Computed values

MFM capacitor at V = 0 (film: Pca21 Hf₀.₅Zr₀.₅O₂ (001), both electrodes: TiN (111) with Ti termination), 8 cation layers thick, ordered alloy, rock-salt TiN strained to match the film, abrupt interfaces, single domain, polarization referenced to cubic fluorite, 1/2 extra F per outermost cation at the top interface, polarization pointing toward that interface; RPBE on r²SCAN+rVV10 geometries (remark: not checked against measurements; sensitive to spin; the reference film became distorted at an interface); shift of the top interface's electron barrier from the stoichiometric interface's: 0.38 eV